compound	case	theory	remark	shortest S-Cu distance from the solute [Å]	shortest S-Ti distance from the solute [Å]	Hirshfeld magnetic moment of the S solute [μB]	Voronoi volume of the S solute [Å³]
sulfur at the coincidence-lattice interface of copper (111) with the titanium-terminated (111) face of TiN	most stable site, one solute atom per 0.66 nm², matched at 4:3 surface cells, rotated by 30°, TiN strained by -2.4% and -2.4%	r²SCAN	an idealized interface, with no sites tried inside the TiN	2.17	2.32	0.00	13.0